[DFT (r2SCAN)] crystalline Sr on amorphous HfSiO4 (remark: a learned potential made the glass; this method failed its lab check): effective work function (EWF) = 3.361 eV
[DFT (r2SCAN)] largely disordered MoTl on amorphous ZrO2 with 7 O/nm² between them (remark: a learned potential made the glass; this method failed its lab check): effective work function (EWF) = 4.654 eV